Calculated properties

* MgBe2N2 [P-3m1, no. 164], neutral nitrogen vacancy defect, 45-atom cell: r²SCAN net spin moment of the cell 1 μB, largest spin moment on one atom 0.077 μB
* YCo2In [Pmma, no. 51], silver-for-indium substitution, 1 in 8: vdW-DF2 (remark: doubtful) net spin moment of the cell 18.67 μB
* K2NaInP2 [C2/c, no. 15], selenium-for-phosphorus substitution, 1 in 8: DD-RSH-CAM (remark: doubtful) net spin moment of the cell 0.500 μB, largest spin moment on one atom 0.104 μB
* Cd2HgZn3S6 [P3m1], Cu substituting for Zn (site 1 of 3), 1 in 12: SOGGA (remark: doubtful: the moment doesn't fit the electron count, so bands are partly filled on this k-mesh) net spin moment of the cell 0.555 μB, largest spin moment on one atom 0.193 μB
* CoFeNiO4 [Imma], Zn substituting for Ni, 1 in 4: HISS (remark: doubtful: the run may have ended in a false, metastable or unconverged electronic or spin state) net spin moment of the cell 24 μB
* K2NaInAs2 [C2/c, no. 15], germanium-for-arsenic substitution, 1 in 8: r²SCAN net spin moment of the cell 1 μB, largest spin moment on one atom 0.356 μB
* Ca2AgZn2P3 [P63/mmc], neutral Ag vacancy, 48-atom cell: optPBE-vdW (remark: doubtful) net spin moment of the cell 0.244 μB, largest spin moment on one atom 0.025 μB
* InGa7TeSe7 [P3m1, no. 156], chlorine-for-selenium substitution (site 3 of 7), 1 in 21: r2SCAN+D3(BJ) (remark: doubtful) net spin moment of the cell 0.333 μB, largest spin moment on one atom 0.024 μB
* La2Ni3IrGe4 [P-4m2, no. 115], cobalt-for-nickel substitution (5-fold site), 1 in 12: GGA-PBEsol (remark: doubtful) net spin moment of the cell 0.743 μB, largest spin moment on one atom 0.115 μB
* LaAgSeTe [P21/c, no. 14], cobalt-for-silver substitution, 25% Co: LDA net spin moment of the cell 2 μB, largest spin moment on one atom 1.649 μB
* cubic BaFeO3 [Pm-3m], Cs substituting for Ba, 1 in 8: LDA net spin moment of the cell 28.59 μB, largest spin moment on one atom 2.804 μB
* Zr2Co12Si7 [P-6], In substituting for Si (site 1 of 3), 1 in 14: BEEF-vdW (remark: doubtful: the moment doesn't fit the electron count, so bands are partly filled on this k-mesh) net spin moment of the cell 1.298 μB, largest spin moment on one atom 0.101 μB